First-principles data

We ran HSE06 on the (100) surface of Ba4Zr3O10 [I4/mmm, No. 139] (top layer Ba4Zr3O10, then Ba4Zr3O10, from the bulk band edges) and found that its electron affinity χ is 0.6 eV.